First-principles data

Formula	Symmetry	Theory	Remark	Result
F6RhZn	R-3, No. 148	r²SCAN	the magnetic order is undecided	largest atomic moment 0.58 μB; magnetisation 0.12 T; lead of parallel spins over the best other order 0.0 meV per magnetic atom
FeMo6Ta5	Immm, No. 71	r²SCAN	-	largest atomic moment 2.68 μB; magnetisation 0.10 T; size of the spin polarisation at Fermi level 18 %; lead of parallel spins over the best other order 11 meV per magnetic atom